DFT results

formula  space group  case  theory  calculated VBM–CBM gap [eV]  observed
Y2V2O7  C2/m  -  DFT (PBEsol)  0.2  -
W₃Ir  Pm3̄n  -  optB88-vdW  0.0  W3Ir (phase not stated): band gap = 0 eV (a metal, no gap)
Ge₂SbTe₂Se  Pm  -  vdW-DF-cx  0.0  -
MgZn₂Al₂  I4/mmm  -  r2SCAN meta-GGA  0.0  -
Ba₅Au₂O₈  I4/mmm  -  DFT (PBEsol)  1.3  -
Hf₃RhCo₂  P4/mmm  (110) surface plane, 8.9 Å thick film  PBEsol+DMFT  0.0  -
MnNb₂Ge  Ama2  -  HSEsol  0.0  -
RuCo2CuAl4  I4/mmm  (100) surface, 9.8 Å film  HSE06 hybrid DFT  0.0  -